First-principles data

With MACE-MPA-0 (machine-learned potential), we obtain for CaPbCu4O6 [Pmm2] a formation enthalpy of -1.15 eV per atom.
With WC, we obtain for CuAlF₆ [P3̄, trigonal] (remark: doubtful: it includes the strain energy of another functional's geometry) a formation enthalpy of -2.42 eV per atom.
Calculations on BaRh₂Sn [P6₃/mmc, hexagonal] with r2SCAN+D3(BJ)+SOC yield a formation enthalpy of -0.47 eV per atom.
With DFT-PBEsol, we obtain for B₆NP₅ [Pmm2, orthorhombic] a formation enthalpy of -0.39 eV per atom.
Calculations on Mg₆S₃SeTe₂ [Cm, monoclinic] with DFT-PBEsol yield a formation enthalpy of -1.15 eV per atom.
Calculations on PtCu6Ga [P-6m2] with PET-OMat-S (machine-learned potential) yield a formation enthalpy of -0.11 eV per atom.
With DFT-PBEsol, we obtain for TiWO₅ [C2/c, monoclinic] a formation enthalpy of -2.51 eV per atom.
Calculations on Cs₂SnClBr₅ [I4mm, tetragonal] with DFT-HSE06 yield a formation enthalpy of -1.45 eV per atom.